{"formula": "Au₂In₂S₃Te", "sg": "C2, no. 5", "xc": "GGA-PBEsol", "bulk modulus [GPa]": 30}